monoclinic Ir4Pd4GeSi7 [Pm], under +3% shear between [010] and [001] by PET-OMat-S (machine-learned potential) → energy relative to the unstrained cell 3.019 meV/atom, shear stress 2.146 GPa